First-principles data

PBE run on Mg3Ni18Pt2B6 [Cm], far pair (remark: doubtful) finished: electronic density of states near the Fermi level (within about 0.4 eV) = 0.714 states/eV per atom
r²SCAN run on trigonal Si3Ge2Sn [P3m1], neutral vacancy on the tin sublattice, 24-atom cell, from the pure elements (remark: doubtful: it includes the strain energy of another functional's geometry) finished: formation energy = 2.1 eV
PBEsol run on L21 NbRu2Al, titanium substituting for niobium, 1 in 8 finished: energy of substitution = -0.6 eV
PBE+D3(BJ) run on rhombohedral tungsten disulfide finished: calculated largest eigenvalue gap in the neighborhood of the Fermi level = 0.905 eV, calculated energy gap between occupied and unoccupied states = 0.905 eV; vs measured: optical gap 2.07 eV (3R)